Simulation summary

Q: What does LAK on r²SCAN geometries give for interstitial H (charge 0; as H on metal; nearest metals Zn at 1.7 Å, Zn at 1.8 Å, Ga at 2.9 Å, Zn at 3.4 Å and Zn at 3.5 Å) in amorphous InGaZnO4 quenched at 3 K/ps (remark: not checked against measurements; a learned potential made the glass; this form is never the stable one in HSE06)?
A: The standard deviation of the whole ESR pattern from In, Ga and H hyperfine splittings is 17.4 mT, the standard deviation of the whole ESR pattern from In, Ga and H hyperfine splittings (without the nucleus that adds most) is 12.8 mT and the participation ratio of the spin (as a share of a cell of about 170 atoms) is 0.047.